Simulation summary

PtCoO2 delafossite, +1.5% shear strain between [0001] and [11-20] by DFT (PBEsol) => electron-phonon coupling constant λ 0.075, electrons' mean free path at 300 K 55.30 nm
WV2Ru5 (space group Fmm2) by DFT (r2SCAN) => electron-phonon coupling constant λ 0.889, electrons' mean free path at 300 K 2.411 nm